Calculated properties

Task: estimate the HSE06 result for the Al4 Fe5 Ga1 (110) surface (P4/mmm) (8.1-Å-thick slab).
Answer: net magnetic moment μ 1.20 μ_B/atom

Task: estimate the HSE06 result for Au1 C1 Mn2 (R-3m).
Answer: net magnetic moment μ 1.46 μ_B/atom

Q: What does PBEsol give for the Cr1 Pd4 (110) surface (I4/m) (12.9-Å-thick slab) (remark: not the ground state)?
A: The net magnetic moment μ is 0.62 μ_B/atom.

Q: What does WC give for a film with its surfaces parallel to the (001) planes of Au1 Fe2 Pd8 (approximately 12 Å thick, indexed in the unit cell of the ordered structure)?
A: The net magnetic moment μ is 0.81 μ_B/atom.

Task: estimate the r2SCAN+rVV10 result for F1 Fe1 O3 Te1 (P21/c) (remark: not the ground state).
Answer: net magnetic moment μ 0.83 μ_B/atom

Q: What does HSE06 give for the Br10 Co1 Y6 (001) surface (P-1) (8.4-Å-thick slab)?
A: The net magnetic moment μ is 0.06 μ_B/atom.

Task: estimate the HSE06+D3(BJ) result for a two-dimensional crystal of Br1 O2 U1 (Cmcm) (1 ML).
Answer: net magnetic moment μ 0.25 μ_B/atom

Task: estimate the r²SCAN result for the Fe3 Ni4 (010) surface (Immm) (8.8-Å-thick slab).
Answer: net magnetic moment μ 1.67 μ_B/atom